Simulation summary

We ran ωB97X-D3(BJ) on the entrance-channel complex of the gas-phase WO₂Cl₂ + CH₃CH₂OH → WO₂(CH₃CH₂O)Cl + HCl protolysis (singlet) and found that its r(H–Cl) for the bond made in the reaction is 2.42 Å and its H–Cl Mayer BO (bond made in the reaction) is 0.04. When the transition state of the gas-phase protolysis NiH(tmeda)Cl + H2 → NiH2(tmeda) + HCl (singlet path; tmeda: tetramethylethylenediamine) is calculated with ωB97X-D3(BJ), the bond-forming H···Cl distance is 1.56 Å and the Mayer bond order of the forming H-Cl bond is 0.49.